At the r2SCAN+rVV10 level, Ni2SnSe3 (space group R-3m) shows a reflectance (450 nm) of 53 %, a reflectance (550 nm) of 56 %, a reflectance (633 nm) of 59 % and a reflectance (650 nm) of 59 %.

At the r2SCAN with spin–orbit coupling level, AgZn$_{2}$InTe$_{4}$ (space group I$\bar{4}$2m) shows a valence split off energy of 0.72 eV, a valence spin splitting of 0.00 meV and a conduction spin splitting of 0.00 meV.

According to r2SCAN+rVV10, C$_{6}$H$_{5}$NO$_{7}$PbS (space group P$\bar{1}$) has a mean electron mass of 9.10 m_e.

Experimentally, NiCl2·6H2O (C2/m) has a formation enthalpy of -502.67 kcal/mol for NiCl2(H2O)6 (298.15 K). At the r2SCAN+U+rVV10 level, NiCl$_{2}$·6H$_{2}$O (space group C2/m) shows an energy of formation of -1.10 eV/atom.